LAK on r2SCAN geometries gives a Zn atom (bonded to 4 O; 3.41 Å from the defect) at interstitial H (charge -1; as H on metal; nearest metals In at 1.8 Å, Zn at 2.0 Å, Ga at 2.9 Å, Ga at 3.0 Å and Ga at 3.2 Å) in amorphous InGaZnO$_{4}$ (remark: such values missed their lab check; a learned potential made the glass; usually not the lowest form at this charge; includes a lasting rearrangement of the glass) a zinc-67 quadrupolar coupling C_Q of -18.2 MHz.